Calculated properties

freestanding (111)-oriented monoclinic Hf0.5Zr0.5O2 (P21/c) thin film with a thickness of 6 cation layers, Hf and Zr in alternate planes, bare, doped with 2 Gd for Hf and 1 O vacancy per 49 Å² cell, dopants in the second cation layer by PBEsol on r2SCAN+rVV10 geometries (remark: not checked against measurements) → dopant formation energy with bixbyite Gd2O3 as source and monoclinic HfO2 as sink 0.048 eV per Gd, change in E_vac(dopant side) − E_vac(far side) due to doping -0.72 eV